Computed values

Formula; Symmetry; Functional; Formation energy [eV/atom]
Cs₂HgS; R3m, #160; r2SCAN+rVV10; -0.82
Lu₃MnPd₈Sn₄; Pm3̄m, #221; DFT-r2SCAN; -0.79
CaPtP; P6̄m2, #187; DFT-r2SCAN; -1.26
Ti₂BN; Cmcm, #63; r2SCAN+rVV10; -1.50